Calculated properties

Within HSE03, niobium molybdenum silicide (Nb$_{4}$MoSi$_{3}$) [#15] is found to have a density of states within about 0.4 eV of the Fermi energy of 0.495 states/eV per atom. Within HSE12, MgCu2O3 [Pmmn] is found to have a density of states within about 0.4 eV of the Fermi energy of 0.169 states/eV per atom. Within GGA-PBEsol, AsB$_{4}$P$_{3}$ [#215] is found to have a volume per atom of 12.0 Å3/atom. The (100) face of CrPd$_{2}$Au$_{6}$ intermetallic [#12] (11.5 Å thick) was studied in r2SCAN meta-GGA (remark: not the ground state), where its mean nearest-neighbour (NN) spacing equals 2.765 Å, its height difference between the highest and lowest nuclei in the film equals 10.39 Å and its minimum interatomic distance equals 2.684 Å.